Calculated properties

| compound | symmetry | system | method | remark | result |
|---|---|---|---|---|---|
| Si(100)-2×1 saturated with one OH and one H per dimer (OH groups aligned on one side of the row) | - | band of the rock of CH3 bonded to C (mixed with the rock of CH3 bonded to N; C-C stretch of CH3 bonded to C; the highest in wavenumber of 3 such; 4 modes per cell) at the reacting site after the step O-H* + Hf(NEtMe)4 → O-Hf(NEtMe)3* + HNEtMe, 1.2 nm² cell | rev-vdW-DF2 | the product may have lower forms | intensity-weighted centroid of the harmonic frequencies 1057 1/cm |
| short-circuited SrMoO3(001)/wurtzite AlN(0001)/SrMoO3(001) capacitor with MoO2-terminated electrodes | - | 8 cation planes thick, cubic perovskite SrMoO3 strained to fit the film, single domain | r2SCAN+rVV10 | not checked against measurements | algebraically smaller principal strain of the electrode made commensurate with the film (compression negative) -4.6 %; highest eigenvalue of the in-plane strain tensor of the electrode matched to the film (tension positive) -0.9 % |
| clean Mo(110) | - | MoO2Cl2 adsorbed on a full inhibitor layer of aniline (bound by aniline → C6H6N* + ½ H2; 2.6 per nm²), 1.54 nm² cell | transition-state theory on r2SCAN+rVV10 | not checked against measurements; the adsorbed precursor is ionized, so this holds only at about one per cell; with estimated vibrations | activation energy for molecular desorption from the Arrhenius equation at 400 °C 1.01 eV; log10 of the frequency factor for molecular desorption in s⁻¹ at 400 °C 16.4; log10 of the molecular desorption rate constant in s⁻¹ at 250 °C 6.7; log10 of the molecular desorption rate constant in s⁻¹ at 400 °C 8.9; log10 of the molecular desorption rate constant in s⁻¹ at 550 °C 10.3 |
| CaNiN | P4_2/mmc | r2SCAN structure | PBEsol | - | specific Sharvin conductance, (001) plane 0.0709 ×10¹⁵ S/m²; specific Sharvin conductance, (100) plane 0.601 ×10¹⁵ S/m²; specific Sharvin conductance, (110) plane 0.726 ×10¹⁵ S/m²; specific Sharvin conductance, (101) plane 0.539 ×10¹⁵ S/m²; specific Sharvin conductance, (111) plane 0.685 ×10¹⁵ S/m² |